Computed values

- Sc3BiSe2 (Immm): rSCAN (remark: doubtful: it includes the strain energy of another functional's geometry) formation enthalpy -1.44 eV per atom
- elpasolite K₂LiAlH₆: SevenNet-l3i5 (machine-learned potential) formation enthalpy -0.26 eV per atom